Simulation summary

AlNiMnTi in F-43m, #216; r2SCAN meta-GGA (remark: may be too low, without LO-TO splitting); highest phonon frequency 407 cm-1
Au2SrTe2 in P-3m1, #164; r²SCAN+rVV10; rms displacement along one axis at 0 K (Sr) 0.046 Å; rms displacement along one axis at 0 K (Au) 0.043 Å; rms displacement along one axis at 0 K (Te) 0.043 Å